Computed values

compound & space group & system & theory & result \\
\hline
ordered BeGe$_{0.5}$Si$_{0.5}$N$_{2}$ & I-4 & at 300 K & DFT-r2SCAN & ω at 50% κ$_{ph}$ accumulation 117 1/cm; ω at 90% κ$_{ph}$ accumulation 351 1/cm \\
SNGS & P321 & - & DFT-r2SCAN & phonon free energy F$_{ph}$(50 K) 73 meV per atom; phonon free energy F$_{ph}$(100 K) 72 meV per atom; phonon free energy F$_{ph}$(200 K) 62 meV per atom; phonon free energy F$_{ph}$(298 K) 45 meV per atom; phonon free energy F$_{ph}$(600 K) -41 meV per atom; phonon free energy F$_{ph}$(1000 K) -209 meV per atom \\
F1 O3 V2 & Amm2 & at 300 K & r2SCAN+U & phonon frequency below which 50% of the heat is carried for a grain size of 100 nm 155 1/cm; phonon frequency below which 90% of the heat is carried for a grain size of 100 nm 332 1/cm \\
Cd2 Hg1 S3 & Cmc2$_{1}$ & - & r2SCAN and r2SCAN+rVV10 & n (E ∥ a) 2.506; refractive index n$_{b}$ (E ∥ b) 2.511; refractive index for light polarized along the c axis 2.528 \\